Calculated properties

| compound | symmetry | system | functional | remark | result |
|---|---|---|---|---|---|
| MgScRhPt | F-43m | - | GGA-PBEsol | without LO-TO splitting | highest zone-center phonon frequency 303 cm⁻¹ |
| BaAg2Al | P63/mmc | silver-site indium (InAg), substituted fraction x = 1/16 | r²SCAN+SOC | - | density of states within about 0.4 eV of the Fermi level 0.518 states/eV per atom |
| Sr2Au2Al | Fdd2 | neutral oxygen interstitial (O_i), simulation box of 30 atoms | HSE12s | - | density of states within about 0.4 eV of the Fermi level 0.439 states/eV per atom |
| HfTi2TaN4 | P3m1 | tantalum-site niobium (NbTa) (site 2 of 2), 25% Nb substitution | r²SCAN | - | lattice constant a 2.996 Å; lattice constant c 21.24 Å; mean distance from the doped site to its 6 nearest neighbours 2.194 Å; change in volume per atom 0.043 % |
| AcTlSe2 | R-3m | (11-20) face, thickness t = 13.5 Å | BEEF-vdW | - | electron affinity 2.82 eV |
| LaCuRhGe2 | I-4m2 | (100) face, thickness t = 4.2 Å | PET-OMAD-S (machine-learned potential) | - | surface energy 1.16 J/m² |
| Ca4IrZn | C2/c | (001) surface, 11.0 Å film | GGA-PBEsol | - | mean distance to the nearest neighbour 2.832 Å; distance between the film's outermost nuclei 10.05 Å; shortest distance between two atoms 2.691 Å |
| YPd3Al2 | P63/mmc | palladium-site zinc (ZnPd) (4-fold site), substituted fraction x = 1/24 | HSE | doubtful: it includes the strain energy of another functional's geometry | substitution energy 1.72 eV |